First-principles data

At the r²SCAN level, Nb2Ni3Cu (P6_3/mmc) shows a DOS(EF) of 0.73 per eV per atom. At the r²SCAN level, Ba2Co5P4 (C2/m) shows a DOS(EF) of 0.46 per eV per atom. At the r2SCAN+rVV10 level, FrBr2 (I4/mmm) shows a valence-band separation Ev1 − Ev2 of 0.14 eV. At the r²SCAN level, NbMnRuZn (F-43m) shows an imaginary part of the interband dielectric function at 0.5 eV of 39, an imaginary part of the interband dielectric function at 0.75 eV of 41, an imaginary part of the interband dielectric function at 1 eV of 45, an imaginary part of the interband dielectric function at 1.25 eV of 35, an imaginary part of the interband dielectric function at 1.5 eV of 24 and an imaginary part of the interband dielectric function at 2 eV of 35. At the r2SCAN+rVV10 level, Fr2Ni3Se4 (Fmmm) shows a conduction-band effective mass of 1.10 m_e. According to HSE06, NpAmO5 (C2/c) has a calculated smallest direct band-gap energy Eg,dir of 2.09 eV. According to r2SCAN+U+rVV10, eriochalcite (CuCl2·2H2O) has an O quadrupolar coupling magnitude of 10.4 MHz, a highest ν_NQR(O) of 3.01 MHz, an electric field gradient Vzz at H of 3.61 ×10²¹ V/m², a hydrogen electric field gradient (EFG) asymmetry parameter of 0.16, a H quadrupolar coupling magnitude of 0.249 MHz and a highest ν_NQR(H) of 0.197 MHz. At the r2SCAN+rVV10 level, ordered MgSe0.75S0.25 (R3m) shows a band-gap shift per unit pressure of 82.1 meV/GPa, a calculated band gap volume deformation potential of -4.36 eV, a calculated aV (lowest direct gap) of -4.36 eV and an inverse volume compressibility of 53.0 GPa. According to r2SCAN+rVV10, La4P3 (R-3m) has a lightness in the CIE L*a*b* color space of 61, a CIELAB a* of -3, a CIE b* of -5 and a colour coordinate C* (CIELAB) of 6. According to r2SCAN+rVV10, RbAgMgS2 (Cmme) has an energy above the hull (EAH) of 4 meV per atom, a cohesive energy (E_coh) of 3.55 eV per atom and a ρ of 3.70 g/cc. At the r2SCAN+rVV10 level, Cs2SeBr4 (I4/mmm) shows a volume of 41 Å^3/atom. According to r2SCAN shifted to the HSE06 gap + SOC, Pb7Br2F12 (P-6) has a static index of refraction (electronic only) of 2.01, an ε∞ of 4.05, a refractive index n (λ = 589 nm) of 2.07, a long-wavelength birefringence of 0.040, a refractive-index anisotropy at 589 nm of 0.047 and an Abbe number of 24. According to r²SCAN, the 99Ru Mössbauer spectrum of Ru9Al3B8 (P-62m) has an average isomer shift relative to Ru metal of -0.41 mm/s. According to r²SCAN, NaTlMgF6 (P4_2nm) has an effective mass of electrons in the (001) plane of 0.76 m_e and a conduction-band effective mass along c of 0.74 m_e. At the r²SCAN level, Hf3Mn2Pt (P4/mmm) shows a Hf 5d electron count per atom (filled states) of 3.1, a barycentre of the filled part of the Hf 5d band referenced to the Fermi energy of -2.26 eV, a Mn 3d electron count per atom (filled states) of 6.0, a barycentre of the filled part of the Mn 3d band referenced to the Fermi energy of -1.09 eV, a Pt 5d electron count per atom (filled states) of 8.9 and a barycentre of the filled part of the Pt 5d band referenced to the Fermi energy of -4.24 eV. According to r2SCAN+rVV10, Ba3Al2P4 (Pnma) has a hole eff. mass (a direction) of 1.1 m_e, a c-axis hole effective mass of 1.3 m_e and a hole effective mass along b of 2.0 m_e. At the r2SCAN+U+rVV10 shifted to the HSE06 gap level, K5TiCl8 (Cmmm) shows a direct absorption onset at α = 1 μm⁻¹ of 4.74 eV, a calculated onset energy in excess of the band gap Eg of 1.83 eV, a direct absorption onset at α = 10 μm⁻¹ of 5.08 eV, an absorption coefficient at 589 nm from direct transitions of 0.00 per μm and a limiting efficiency of a 0.5-micrometre-thick solar cell based on the direct absorption spectrum of 0.0 %. According to HSE06, Pb2LaSbO6 (R-3) has a calculated band-gap energy of 4.0 eV. At the r2SCAN+rVV10 shifted to the HSE06 gap level, HgIn2TeS3 (P1) shows a refractive index at 589 nm for light polarized at 40° to a of 2.93, a 589 nm refractive index for polarization 55° off the c-axis of 3.00 and a 589 nm refractive index for polarization 45° off the c-axis of 3.06. At the r²SCAN level, La2VAgN (P4/mmm) shows a reflectance at a wavelength of 450 nm of 45 %, a reflectance at a wavelength of 550 nm of 50 %, a reflectance at a wavelength of 633 nm of 52 % and a reflectance at a wavelength of 650 nm of 51 %. At the r2SCAN+U level, Cr(SO4)2 (P1) shows a nearest-neighbour S–O distance of 1.42 Å and a nearest-neighbour Cr–O distance of 1.84 Å. At the r2SCAN+U level, Ag3FeF7 (Cm) shows an average Bader volume of Ag of 17.7 Å3, an average Bader volume of Fe of 7.3 Å3 and an average Bader volume of F of 12.9 Å3. According to r2SCAN+U+rVV10, Ba2MnI6 (P2_1/c) has a Ba 5p electron count per atom (filled states) of 6.0, a barium 5p band centre (filled states only, valence band top at zero) of -12.55 eV, a Mn 3d electron count per atom (filled states) of 5.3, a manganese 3d band centre (filled states only, valence band top at zero) of -3.72 eV, an I 5p electron count per atom (filled states) of 5.7 and an iodine 5p band centre (filled states only, valence band top at zero) of -1.56 eV. At the r²SCAN level, NiRh4Pd (P4/mmm) shows a compression modulus of 220 GPa. According to r²SCAN, Cs11K3 (Immm) has a volume of 114 Å^3/atom. At the r²SCAN level, Ba2(O2)F2 (C2/m) shows a volume of 19 Å^3/atom. According to r2SCAN+rVV10, NaCaHgSb (F-43m) has a calculated smallest direct band-gap energy Eg,dir of 0.71 eV and a calculated band gap with SOC of 0.43 eV. At the r²SCAN level, SrGaTaO5 (C2/c) shows an effective mass of electrons at an angle of 11° to the crystallographic c axis of 0.59 m_e, an electron effective mass along b of 1.0 m_e and an effective mass of electrons at an angle of 11° to the normal of the (100) plane of 1.2 m_e. According to r²SCAN, LaScNi2As2 (P-3m1) has a reflectance at a wavelength of 450 nm of 45 %, a reflectance at a wavelength of 550 nm of 48 %, a reflectance at a wavelength of 633 nm of 45 % and a reflectance at a wavelength of 650 nm of 45 %. According to r²SCAN, CoInTiSe3 (P2_1/m) has a formation energy per atom of -0.8 eV per atom. According to r²SCAN, Ta2Pd3Se8 (Pbam) has a shear modulus of 17.0 GPa, a modulus of elasticity in tension of 41.6 GPa, a transverse contraction ratio of 0.22, a ρ of 7.12 g/cc, an inverse volume compressibility of 21.5 GPa and a universal elastic anisotropy index of 2.6. At the r2SCAN+U level, CaV2O4 (C222_1) shows a c-axis hole effective mass of 2.7 m_e, a hole effective mass along b of 12 m_e and a hole eff. mass (a direction) of 31 m_e.